First-principles data

CoSi₂ (space group Fm3̄m), (111) cleavage with Mo replacing Co atoms at the fracture plane, CaF2-type structure, Mo areal density 2.05 nm⁻² or 1 per 4 in-plane primitive cells, neutral supercell, cut between layers spaced 1.53 Å, Si outermost on both faces / r2SCAN (remark: not checked against measurements) / W_sep(with Mo) − W_sep(pure) per Mo atom for rigid cleavage: -0.40 eV / theoretical cohesive strength for rigid-block separation: 29.0 GPa / relative change in cohesive strength (peak traction) vs. the pure crystal: -5.5 %